Simulation summary

Mg2GeSe4 (Fd-3m) by PBEsol (remark: without LO-TO splitting) => top optical phonon 307 cm⁻¹
Mg2Al2S3Te2 (P-3m1), -0.8% biaxial strain parallel to (0001) by HSE06+D3 (remark: without LO-TO splitting) => top optical phonon 579 cm⁻¹